Formula, Symmetry, Case, Theory, Result, experiment
PbSrSn2O6, P-6m2, at 3 GPa, r2SCAN meta-GGA, unit-cell parameter a 5.606 Å; unit cell dimension c 5.397 Å; crystal density 7.103 g/cm^3; average nearest-neighbor distance ⟨dNN⟩ 2.219 Å; distance from tin to the closest atom in its first coordination shell 2.071 Å; maximum first-shell Sn–neighbour separation r_max 2.076 Å, -
Ca2InMnO5, Ima2, -, PBE+U, unit-cell parameter a 15.86 Å; unit cell dimension b 5.618 Å; unit cell dimension c 5.448 Å, -
stannic oxide (SnO2), P3221, -, r2SCAN meta-GGA, unit-cell parameter a 5.256 Å; unit cell dimension c 6.245 Å; crystal density 5.025 g/cm^3; average nearest-neighbor distance ⟨dNN⟩ 1.950 Å; closest interatomic contact involving tin 1.950 Å, SnO2 (phase not stated): density 6950 kg/m³ (tetragonal)
lead zirconium oxide (PbZrO3), Cmcm, uniaxial strain ε = +2.4% along [100], r2SCAN meta-GGA, unit-cell parameter a 8.406 Å; unit cell dimension b 8.272 Å; unit cell dimension c 8.260 Å; crystal density 8.013 g/cm^3; average nearest-neighbor distance ⟨dNN⟩ 2.197 Å; distance from lead to the closest atom in its first coordination shell 2.492 Å, unstrained PbZrO3 (Pbam): density 8.3 g/cm³
Ge2Si, P3m1, -, DFT (PBE), unit-cell parameter a 3.994 Å; unit cell dimension c 9.785 Å; crystal density 4.258 g/cm^3; average nearest-neighbor distance ⟨dNN⟩ 2.433 Å, -
TaWMoS6, P3m1, biaxially strained by +1.5% in the (0001) plane, r2SCAN+D3(BJ), unit-cell parameter a 3.271 Å; unit cell dimension c 18.19 Å; crystal density 6.437 g/cm^3; average nearest-neighbor distance ⟨dNN⟩ 2.435 Å; distance from tungsten to the closest atom in its first coordination shell 2.426 Å; maximum first-shell W–neighbour separation r_max 2.428 Å, -
HfMoN2, P-6m2, uniaxial strain ε = +1.6% along [1-100], DFT (PBEsol), unit-cell parameter a 3.638 Å; unit cell dimension c 4.380 Å; crystal density 10.15 g/cm^3; average nearest-neighbor distance ⟨dNN⟩ 2.083 Å; distance from hafnium to the closest atom in its first coordination shell 2.084 Å; maximum first-shell Hf–neighbour separation r_max 2.190 Å, -
Ba2Sb2O5, P21/c, +1% biaxial strain in the (001) plane, r2SCAN meta-GGA, unit-cell parameter a 7.282 Å; unit cell dimension b 7.652 Å; unit cell dimension c 5.882 Å; crystal density 6.092 g/cm^3; average nearest-neighbor distance ⟨dNN⟩ 2.137 Å; distance from antimony to the closest atom in its first coordination shell 1.960 Å, -
WSTe, P-6m2, -, PBE+D3(BJ), unit-cell parameter a 3.308 Å; unit cell dimension c 12.94 Å; crystal density 9.304 g/cm^3; average nearest-neighbor distance ⟨dNN⟩ 2.569 Å; distance from tellurium to the closest atom in its first coordination shell 2.696 Å; maximum first-shell Te–neighbour separation r_max 2.696 Å, -
ScPb2NbO6, Pmm2, -, r2SCAN meta-GGA, unit-cell parameter a 4.018 Å; unit cell dimension b 8.089 Å; unit cell dimension c 4.284 Å; crystal density 7.731 g/cm^3; average nearest-neighbor distance ⟨dNN⟩ 2.040 Å, -
Bi3Sb2Te5, R-3m, -, DFT (PBEsol), unit-cell parameter a 4.735 Å; unit cell dimension c 47.99 Å; crystal density 8.066 g/cm^3; average nearest-neighbor distance ⟨dNN⟩ 3.157 Å; distance from tellurium to the closest atom in its first coordination shell 3.121 Å; maximum first-shell Te–neighbour separation r_max 3.208 Å, -
LaCo9P4, I4/mcm, -, DFT (PBE), unit-cell parameter a 7.695 Å; unit cell dimension c 11.43 Å, -
CoRuSi2, P4mm, at 3 GPa, DFT (PBE), unit-cell parameter a 3.065 Å; unit cell dimension c 5.188 Å; crystal density 7.364 g/cm^3; average nearest-neighbor distance ⟨dNN⟩ 2.327 Å; distance from ruthenium to the closest atom in its first coordination shell 2.409 Å; maximum first-shell Ru–neighbour separation r_max 3.065 Å, -
ordered HfSn0.25Ge0.25Si0.5O4, P-4m2, uniaxial strain ε = +1.6% along [001], DFT (PBEsol), unit-cell parameter a 6.611 Å; unit cell dimension c 6.340 Å; crystal density 7.296 g/cm^3; average nearest-neighbor distance ⟨dNN⟩ 1.800 Å; distance from oxygen to the closest atom in its first coordination shell 1.645 Å; maximum first-shell O–neighbour separation r_max 2.414 Å, -
HfZr2Ta5Si4, Cmm2, -, r2SCAN meta-GGA, unit-cell parameter a 5.131 Å; unit cell dimension b 9.028 Å; unit cell dimension c 8.802 Å; crystal density 11.22 g/cm^3; average nearest-neighbor distance ⟨dNN⟩ 2.649 Å, -
SrAl6ZrO12, C2, biaxially strained by -1% in the (100) plane, DFT (PBE), unit-cell parameter a 10.58 Å; unit cell dimension b 8.715 Å; unit cell dimension c 5.937 Å; crystal density 3.579 g/cm^3; average nearest-neighbor distance ⟨dNN⟩ 1.811 Å; distance from strontium to the closest atom in its first coordination shell 2.390 Å, -
Ba2NiMoSe6, Fm-3m, -, DFT (PBEsol), unit-cell parameter a 9.851 Å; crystal density 6.274 g/cm^3; average nearest-neighbor distance ⟨dNN⟩ 2.636 Å; distance from molybdenum to the closest atom in its first coordination shell 2.515 Å; maximum first-shell Mo–neighbour separation r_max 2.515 Å, -
Pb4As, I4/mmm, -, DFT (PBE), unit-cell parameter a 3.706 Å; unit cell dimension c 21.73 Å; crystal density 10.06 g/cm^3; average nearest-neighbor distance ⟨dNN⟩ 3.255 Å; distance from lead to the closest atom in its first coordination shell 3.139 Å; maximum first-shell Pb–neighbour separation r_max 3.706 Å, -
Ru5Si3, Pbam, +1.2% uniaxial strain along [001], DFT-LDA, unit-cell parameter a 5.158 Å; unit cell dimension b 9.697 Å; unit cell dimension c 4.043 Å; crystal density 9.684 g/cm^3; average nearest-neighbor distance ⟨dNN⟩ 2.415 Å; distance from silicon to the closest atom in its first coordination shell 2.354 Å, -
Cr2O3F, Amm2, -, PBE+U, unit-cell parameter a 9.012 Å; unit cell dimension b 6.344 Å; unit cell dimension c 6.676 Å, -
Ag4Cu5Sn2Sb, Cm, biaxially strained by -3% in the (001) plane, DFT (PBEsol), unit-cell parameter a 14.05 Å; unit cell dimension b 3.979 Å; unit cell dimension c 7.836 Å; crystal density 9.760 g/cm^3; average nearest-neighbor distance ⟨dNN⟩ 2.705 Å; distance from antimony to the closest atom in its first coordination shell 2.672 Å, -
InGaAlN3, Cm, -, DFT (PBE), unit-cell parameter a 17.14 Å; unit cell dimension b 3.291 Å; unit cell dimension c 5.747 Å; crystal density 5.512 g/cm^3; average nearest-neighbor distance ⟨dNN⟩ 1.959 Å; β (conventional cell) 109.5 deg, -
TaMo2ReS8, P2/m, -, r2SCAN+D3(BJ), unit-cell parameter a 5.596 Å; unit cell dimension b 3.235 Å; unit cell dimension c 12.13 Å; crystal density 6.237 g/cm^3; average nearest-neighbor distance ⟨dNN⟩ 2.417 Å; β (conventional cell) 98.67 deg, -
Cs2TiCl3Br3, R3m, -, DFT (PBEsol), unit-cell parameter a 7.395 Å; unit cell dimension c 18.02 Å; crystal density 3.852 g/cm^3; average nearest-neighbor distance ⟨dNN⟩ 2.693 Å; distance from bromine to the closest atom in its first coordination shell 2.522 Å; maximum first-shell Br–neighbour separation r_max 2.522 Å, -
Fe3Co3Ga2C, P4mm, at 6 GPa, DFT (PBE), unit-cell parameter a 3.710 Å; unit cell dimension c 7.086 Å; crystal density 8.443 g/cm^3; average nearest-neighbor distance ⟨dNN⟩ 2.157 Å; distance from gallium to the closest atom in its first coordination shell 2.549 Å; maximum first-shell Ga–neighbour separation r_max 2.627 Å, -
Bi3SbSeTe5, Pm, -, PBE+D3(BJ), unit-cell parameter a 7.473 Å; unit cell dimension b 4.311 Å; unit cell dimension c 10.31 Å; crystal density 7.550 g/cm^3; average nearest-neighbor distance ⟨dNN⟩ 3.012 Å; β (conventional cell) 104.0 deg, -
ScAlIn2O6, R3, -, DFT (PBEsol), unit-cell parameter a 5.275 Å; unit cell dimension c 13.99 Å; crystal density 5.876 g/cm^3; average nearest-neighbor distance ⟨dNN⟩ 1.985 Å; distance from scandium to the closest atom in its first coordination shell 2.043 Å; maximum first-shell Sc–neighbour separation r_max 2.196 Å, -
ordered InGa0.5Al0.5O3, Cm, biaxially strained by +1% in the (001) plane, DFT (PBE), unit-cell parameter a 12.75 Å; unit cell dimension b 3.271 Å; unit cell dimension c 6.017 Å; crystal density 5.659 g/cm^3; average nearest-neighbor distance ⟨dNN⟩ 1.934 Å; distance from gallium to the closest atom in its first coordination shell 1.940 Å, -
GeSi5, P3m1, at 3 GPa, DFT (PBEsol), unit-cell parameter a 3.834 Å; unit cell dimension c 9.388 Å; crystal density 2.960 g/cm^3; average nearest-neighbor distance ⟨dNN⟩ 2.337 Å, -
Pt2GeSi, Pmn21, -1.5% uniaxial strain along [010], DFT (PBEsol), unit-cell parameter a 3.659 Å; unit cell dimension b 5.620 Å; unit cell dimension c 6.017 Å; crystal density 13.18 g/cm^3; average nearest-neighbor distance ⟨dNN⟩ 2.450 Å; distance from germanium to the closest atom in its first coordination shell 2.485 Å, -
V10RuPd4, P42/mnm, -, DFT (PBE), unit-cell parameter a 9.414 Å; unit cell dimension c 4.770 Å, -
In3Al3AsSb5, Pmm2, -, r2SCAN meta-GGA, unit-cell parameter a 4.436 Å; unit cell dimension b 4.451 Å; unit cell dimension c 18.83 Å; crystal density 4.954 g/cm^3; average nearest-neighbor distance ⟨dNN⟩ 2.680 Å; distance from antimony to the closest atom in its first coordination shell 2.674 Å, -